Calculations on a surface Ti atom (bonded to 8 Si, and to Cl of the adsorbate; level with the adsorbate-free surface's top heavy atom; one of 3 alike) beside reacted WCl5 (split into Cl4W (on Si and Ti) and Cl (on Ti)) on clean C54 TiSi2(001) surface (adsorbed at an areal density of 0.64/nm²) with r2SCAN+rVV10 (remark: the thin slab distorts; the surface is metastable, as it has a lower form; other products may be lower) yield a shortest Ti-Si bond distance of 2.60 Å, a maximum Ti–Si bond length of 2.86 Å and a d(Ti–Cl_ads) of 2.87 Å.